First-principles data

| crystal | symmetry | theory | formation energy per atom [eV per atom] |
|---|---|---|---|
| IrLa4SbSe2 | #139 | PBE | -1.42 |